First-principles data

At the optB88-vdW level, CsNaBr2 (space group P4/nmm) ((001) in-plane biaxial strain of -0.75%) shows a hole effective mass m_h* harmonically averaged over directions of 1.290 mₑ.

According to DFT-PBEsol, BaGa4O7 (space group Pmn21) ((001) in-plane biaxial strain of +1%) has a hole effective mass m_h* harmonically averaged over directions of 1.458 mₑ, an elastic strain energy of 0.472 meV/atom and a mean in-plane stress σ_∥ (positive = tensile) of 0.772 GPa.

At the DFT-r2SCAN level, Kr (space group P63/mmc) (remark: doubtful) shows a hole effective mass m_h* harmonically averaged over directions of 3.153 mₑ.

At the MGGAC level, HgInTeI (space group P3m1) ((0001) in-plane biaxial strain of -1.6%) shows a hole effective mass m_h* harmonically averaged over directions of 0.451 mₑ.

At the SG4 level, Sr2CuInO3S (space group P4/nmm) shows a hole effective mass m_h* harmonically averaged over directions of 0.919 mₑ and a median photon energy hν for optical transitions of 6.105 eV.

At the MVS level, Li2O (space group Pnma) (at 4 GPa) shows a hole effective mass m_h* harmonically averaged over directions of 1.557 mₑ.

According to WC, RbLaS2 (space group R-3m) (same cell size and shape as RbLaSe2) (remark: doubtful) has a hole effective mass m_h* harmonically averaged over directions of 0.819 mₑ.

According to DFT (LDA), fcc Xe (space group Fm-3m) has a hole effective mass m_h* harmonically averaged over directions of 1.007 mₑ.